Calculated properties

transition-state theory on optB88-vdW//r2SCAN+rVV10 (no better than guessing on published processes) run on bare Mo(110) versus methylated amorphous SiO2 (a model of SiOCH), with 2.8 Si-CH3 and 1.4 OH per nm², initial uptake of bis(ethylcyclopentadienyl)ruthenium after the inhibitor acetylacetone (enol) (100 Pa; a layer with a one-molecule gap in each cell wherever it stays), precursor at 10 Pa (remark: r2SCAN+rVV10 missed its lab check on sticking probabilities; first steps on ideal surfaces, not a film's selectivity; one patch of a glass that a learned potential made; the slab may have a lower form; this approach missed its lab check on selectivity; uptake on Mo(110) may be too high; uptake on SiOCH may be too high) finished: base-10 logarithm of the uptake rate on Mo(110) relative to SiOCH at 250 °C = 4.1, base-10 logarithm of the uptake rate on Mo(110) relative to SiOCH at 350 °C = 2.6